With r2SCAN, we obtain for orthorhombic Re2W7B4C7 [Pmm2] a net magnetic moment of 0.00 μB/atom.
Calculations on Ba2BiV3O11 [P21/c] with r2SCAN yield a net magnetic moment of 0.00 μB/atom.
Calculations on rhombohedral Mg15BAsS15 [R3m] with r2SCANh yield a net magnetic moment of 0.00 μB/atom.
Calculations on monoclinic TiSe2S [P21/m] with r2SCAN yield a net magnetic moment of 0.00 μB/atom.
Calculations on monoclinic IrB2H [P2/c] with r2SCAN yield a net magnetic moment of 0.00 μB/atom.
With r2SCAN+rVV10, we obtain for triclinic InCuAs2O4BrF [P-1] a net magnetic moment of 0.00 μB/atom.
Calculations on monoclinic V12CuAg11F72 [P2/m] with r2SCAN (remark: the magnetic order is undecided) yield a net magnetic moment of 0.00 μB/atom.
Calculations on rhombohedral ZrLi2TeO6 [R3] with r2SCAN yield a net magnetic moment of 0.00 μB/atom.
With r2SCAN, we obtain for tetragonal AlZnSrLiO4 [I-4] a net magnetic moment of 0.00 μB/atom.
With r2SCAN+U, we obtain for CaFe3Ti4O12 [Im-3] (remark: the magnetic order is undecided) a net magnetic moment of 0.60 μB/atom.
Calculations on monoclinic GaY5SiS3 [Cm] with r2SCAN yield a net magnetic moment of 0.00 μB/atom.
Calculations on CsHf3ZrN5 [P63mc] with r2SCAN+rVV10 yield a net magnetic moment of 0.00 μB/atom.
Calculations on rhombohedral C60 polymer (C) [R-3m] with HSE06+D3 yield a net magnetic moment of 0.00 μB/atom.
Calculations on orthorhombic Ca2LiGe3 [Pnnm] with PBEsol yield a net magnetic moment of 0.00 μB/atom.
Calculations on Hf5Sn7O24 [P2] with r2SCAN+rVV10 yield a net magnetic moment of 0.00 μB/atom.
Calculations on CuB2O4 [I-4] with r2SCAN+U yield a net magnetic moment of 0.00 μB/atom.
With r2SCAN, we obtain for monoclinic HfGa8In2EuF36 [C2] (remark: the magnetic order is undecided) a net magnetic moment of 0.14 μB/atom.
Calculations on monoclinic MoPtO4 [C2/c] with r2SCAN yield a net magnetic moment of 0.00 μB/atom.
With r2SCAN, we obtain for Ta3AsS6 [P6322] a net magnetic moment of 0.00 μB/atom.
With r2SCAN, we obtain for tetragonal Al8Nb3Ti [P4/mmm] (remark: the magnetic order is undecided) a net magnetic moment of 0.02 μB/atom.
Calculations on Ti15Sn4WO40 [P1] with r2SCANh yield a net magnetic moment of 0.03 μB/atom.
Calculations on ThSi2 [P6/mmm] with r2SCAN+rVV10 yield a net magnetic moment of 0.00 μB/atom.
Calculations on trigonal CoO2 [P-31m] with r2SCAN+U+rVV10 yield a net magnetic moment of 0.00 μB/atom.
Calculations on cubic InPd [P213] with r2SCAN yield a net magnetic moment of 0.00 μB/atom.
With r2SCAN, we obtain for tetragonal SnInPd [P42/mmc] a net magnetic moment of 0.00 μB/atom.
With r2SCAN, we obtain for KCr3Ir2S8 [C2/m] (remark: the magnetic order is undecided) a net magnetic moment of 0.64 μB/atom.
With r2SCAN, we obtain for NiPt3Al6 [P-3m1] a net magnetic moment of 0.00 μB/atom.
Calculations on cubic InZnRh2 [Fm-3m] with r2SCAN+rVV10 yield a net magnetic moment of 0.00 μB/atom.
With r2SCAN+rVV10, we obtain for orthorhombic VNa3Se4 [Pnma] a net magnetic moment of 0.00 μB/atom.
With r2SCAN, we obtain for monoclinic AuY3O6 [C2/m] a net magnetic moment of 0.00 μB/atom.
Calculations on TiFe3Co8Ge4 [Pm-3m] with r2SCAN yield a net magnetic moment of 1.25 μB/atom.
With r2SCAN+rVV10, we obtain for Nb3Ge5As [C2] a net magnetic moment of 0.00 μB/atom.